Q: What does r²SCAN give for the (110) surface of AlIr3Mn4 in P4/mmm, No. 123?
A: The surface formation energy is 2.08 J m⁻².

Q: What does HSE06 give for FeLi2O12P4 in Pc, No. 7 (remark: the magnetic order is undecided)?
A: The max. atomic moment is 3.43 μ_B, the volume magnetization μ0M is 0.00 T and the energy gain of the FM state over the most stable alternative spin configuration is 0.0 meV per magnetic atom.

Q: What does r²SCAN+rVV10 give for MgO6SnZr2 in P21/m, No. 11?
A: The ρ is 5.54 g/cm3, the energy above the convex hull of competing phases is 46 meV atom⁻¹ and the cohesive energy per atom is 6.57 eV/atom.

Q: What does r²SCAN give for Ti2NiGe2 in P-4m2?
A: The V/N is 15.5 Å3/atom.

Task: estimate the r²SCAN+U result for AlCr7O12 in P3, No. 143.
Answer: G-modulus 126 GPa and Young's modulus E 319 GPa

Task: estimate the AMSET (on r²SCAN's bands) result for chalcopyrite magnesium germanium phosphide (light: 450, lifetime: 1, gap: HSE06, bands: semilocal).
Answer: electron mobility in the cell 329.9 cm² V⁻¹ s⁻¹ and hole mobility in the cell 256.6 cm² V⁻¹ s⁻¹

Task: estimate the r²SCAN result for the (0001) surface of AlBr2I in P3112, No. 151 (remark: perhaps lowered by a distortion).
Answer: surface formation energy 0.03 J m⁻²

Task: estimate the r²SCAN result for InS2Sc in P63/mmc, No. 194.
Answer: bulk modulus K 52 GPa

Task: estimate the PBEsol result for the (112) surface of Cr2Ge2Th in I4/mmm, No. 139.
Answer: work function Φ 4.06 eV

Task: estimate the the RPA on a reaction (on r²SCAN's orbitals) result for As2HgS4 in P1, No. 1.
Answer: exothermicity of O2 uptake (RPA) 4.04 eV per molecule

Q: What does r²SCAN give for Hf2Ti6MnB18 in R-3m?
A: The net spin moment is 0.13 μB/atom.

Q: What does r²SCAN+rVV10 give for the (001) surface of As3Au in I-42d, No. 122?
A: The surface formation energy is 0.49 J m⁻².

Task: estimate the HSE06 result for ZnGe2(NH3)2(CH3)2SeS3 in P1.
Answer: formation enthalpy -0.37 eV/atom

Task: estimate the PBEsol result for FeGeMg in P4/nmm, No. 129.
Answer: V/N 15.3 Å3/atom

Q: What does r²SCAN+rVV10 give for AsLa4O2 in C2/m, No. 12?
A: The max. atomic moment is 0.08 μ_B, the volume magnetization μ0M is 0.02 T and the absolute value of the spin polarization at EF is 9 %.

Q: What does r²SCAN give for tetragonal dimolybdenum boride in I4/mcm, No. 140?
A: The ρ is 9.24 g/cm3, the energy above the convex hull of competing phases is 24 meV atom⁻¹, the cohesive energy per atom is 6.14 eV/atom and the DOS at EF is 0.66 per eV per atom.
Measurements on it find a density of 9.26 g/cm³ (tetragonal).

Task: estimate the r²SCAN+rVV10 result for yttrium phosphide (YP) in P-6m2, No. 187.
Answer: ρ 4.25 g/cm3, cohesive energy per atom 5.46 eV/atom and DOS at EF 0.031 per eV per atom
As measured, YP (Fm-3m) has a density of 4.388 g/cm³ (X-ray) and a cohesive energy of 1051 kJ/mol (heats of formation).

Q: What does r²SCAN+rVV10 give for MgTiCl4 in P2/c?
A: The formation enthalpy is -2.03 eV/atom.

Q: What does r²SCAN give for Ni2AlZr2N5 in Amm2?
A: The ρ is 6.05 g/cm3, the energy above the convex hull of competing phases is 211 meV atom⁻¹, the cohesive energy per atom is 5.78 eV/atom and the DOS at EF is 0.24 per eV per atom.

Task: estimate the r²SCAN+rVV10 result for IrMoO5 in Cmc21, No. 36.
Answer: ρ 7.65 g/cm3, energy above the convex hull of competing phases 132 meV atom⁻¹, cohesive energy per atom 5.46 eV/atom and DOS at EF 0.21 per eV per atom

Task: estimate the r²SCAN+rVV10 result for CsInTe2 in I4/mcm, No. 140.
Answer: bulk modulus K 19 GPa

Q: What does r²SCAN give for Al3N5NiSi in P42mc, No. 105?
A: The ρ is 3.92 g/cm3, the energy above the convex hull of competing phases is 124 meV atom⁻¹ and the cohesive energy per atom is 5.56 eV/atom.

Q: What does r²SCAN give for O24Sr7Tc8 in Pm-3m, No. 221?
A: The formation enthalpy is -2.33 eV/atom.

Q: What does r²SCAN+U+rVV10 give for NiZrSnO6 in P21/c?
A: The V/N is 11.4 Å3/atom.

Task: estimate the r²SCAN+rVV10 result for Hf2O6Te in C2/c, No. 15.
Answer: ρ 8.93 g/cm3, energy above the convex hull of competing phases 156 meV atom⁻¹ and cohesive energy per atom 6.47 eV/atom

Q: What does the RPA on a reaction (on r²SCAN's orbitals) give for MgNa2Sc2Te5 in P3m1, No. 156 (reaction: release_Te)?
A: The random-phase approximation (RPA) energy to liberate solid tellurium is 1.97 eV per Te atom.

Q: What does r²SCAN give for BiVO4 in C2?
A: The bulk modulus K is 84 GPa.
Experimentally, BiVO4 (C2/c) has a bulk modulus of 150 GPa.

Task: estimate the r²SCAN result for AlFeGe2 in R-3m, No. 166.
Answer: formation enthalpy -0.02 eV/atom

Q: What does r²SCAN+U+rVV10 give for Cu3O12ScSmTc3 in R-3, No. 148 (remark: 4f moments left out)?
A: The net spin moment is 0.30 μB/atom.

Q: What does r²SCAN+rVV10 give for Bi3Cr2 in P-3m1, No. 164?
A: The net spin moment is 0.00 μB/atom.

Q: What does r²SCAN+U give for Cu20Fe2O13 in C2?
A: The bulk modulus K is 86 GPa.

Q: What does r²SCAN give for the (010) surface of Na3Nb4O24Sr5V4 in C2, No. 5?
A: The surface formation energy is 1.21 J m⁻².